Simulation summary

LaNiBN (P4/nmm)
functional: r2SCAN meta-GGA
shortest B–N bond length: 1.45 angstrom
shortest Ni–B bond length: 2.14 angstrom
shortest La–N bond length: 2.54 angstrom

Ti8C4O3 (C2/m)
functional: r2SCAN meta-GGA
shortest Ti–C bond length: 2.04 angstrom
shortest Ti–O bond length: 2.13 angstrom

Sc6SeS5 (C2/m)
functional: r2SCAN meta-GGA
shortest Sc–S bond length: 2.53 angstrom
shortest Sc–Se bond length: 2.73 angstrom

Ta4SeS (P4mm)
functional: r2SCAN+rVV10
shortest Ta–S bond length: 2.54 angstrom
shortest Ta–Se bond length: 2.66 angstrom
first-neighbor distance r(Ta–Ta): 2.81 angstrom

HgZnTe2 (I-42d)
functional: r2SCAN+rVV10
shortest Zn–Te bond length: 2.63 angstrom
shortest Hg–Te bond length: 2.82 angstrom

TlReO2F4 (P-421m)
functional: r2SCAN+rVV10
shortest Re–O bond length: 1.68 angstrom
shortest Re–F bond length: 1.87 angstrom
shortest Tl–F bond length: 2.58 angstrom

Ca3PN (Pm-3m)
functional: r2SCAN meta-GGA
shortest Ca–N bond length: 2.35 angstrom
shortest Ca–P bond length: 3.32 angstrom

InGa3O6 (P-1)
functional: r2SCAN meta-GGA
shortest Ga–O bond length: 1.83 angstrom
shortest In–O bond length: 2.11 angstrom

anatase TiO2 (I41/amd)
functional: r2SCAN meta-GGA
shortest Ti–O bond length: 1.93 angstrom

In4As3P (P-43m)
functional: r2SCAN+rVV10
shortest In–P bond length: 2.57 angstrom
shortest In–As bond length: 2.63 angstrom

La2CoC (Immm)
functional: r2SCAN+rVV10
shortest Co–C bond length: 1.81 angstrom
shortest La–C bond length: 2.59 angstrom

NaSnS2 (R-3m)
functional: r2SCAN meta-GGA
shortest Sn–S bond length: 2.73 angstrom
shortest Na–S bond length: 2.89 angstrom

hafnium indium carbide MAX phase (P63/mmc)
functional: r2SCAN meta-GGA
shortest Hf–C bond length: 2.27 angstrom
shortest Hf–In bond length: 3.13 angstrom

chalcopyrite AgInS2 (I-42d)
functional: r2SCAN meta-GGA
shortest In–S bond length: 2.48 angstrom
shortest Ag–S bond length: 2.56 angstrom

PtSiBi (R-3m)
functional: r2SCAN+rVV10
shortest Pt–Si bond length: 2.42 angstrom
shortest Pt–Bi bond length: 2.84 angstrom

Ba4Ga2O7 (P21/c)
functional: r2SCAN meta-GGA
shortest Ga–O bond length: 1.82 angstrom
shortest Ba–O bond length: 2.59 angstrom

NiNb2O6 (Pbcn)
functional: r2SCAN+U
shortest Nb–O bond length: 1.81 angstrom
shortest Ni–O bond length: 2.04 angstrom

BaAlGe (P-6m2)
functional: r2SCAN meta-GGA
shortest Al–Ge bond length: 2.51 angstrom
shortest Ba–Al bond length: 3.62 angstrom

CuPt3O8 (R-3m)
functional: r2SCAN+rVV10
shortest Pt–O bond length: 1.99 angstrom
shortest Cu–O bond length: 2.03 angstrom

CdZnS2 (P-4m2)
functional: r2SCAN meta-GGA
shortest Zn–S bond length: 2.35 angstrom
shortest Cd–S bond length: 2.53 angstrom

La3CrWO6S3 (P63/m)
functional: r2SCAN meta-GGA
shortest W–O bond length: 1.93 angstrom
shortest Cr–S bond length: 2.39 angstrom
shortest La–O bond length: 2.44 angstrom

ilmenite TiSnO3
functional: r2SCAN+rVV10
shortest Ti–O bond length: 1.92 angstrom
shortest Sn–O bond length: 2.12 angstrom

Cd3GeCl8 (R-3m)
functional: r2SCAN+rVV10
shortest Cd–Cl bond length: 2.64 angstrom
shortest Ge–Cl bond length: 2.68 angstrom

GaAl3N4 (Pm)
functional: r2SCAN meta-GGA
shortest Al–N bond length: 1.88 angstrom
shortest Ga–N bond length: 1.93 angstrom